Computed values

According to PBEsol, W3MoO12 [I4mm] (+0.8% uniaxial strain along [001]) (remark: doubtful) has a directional harmonic mean hole mass ⟨1/m<sub>h</sub>*⟩⁻¹ of 1.638 m_0.
According to PBE, WTi [Pm-3m, No. 221] (uniaxial strain ∥ [111]: -1.2%) has a near-Fermi-level density of states (DOS, window half-width ≈ 0.2 eV) of 1.679 states/eV per atom, a ⟨v<sub>F</sub>⟩ of 4.426 10⁵ m/s, a strain energy of 1.163 meV per atom and a stress along the uniaxial loading direction (positive for tension) of -1.750 GPa.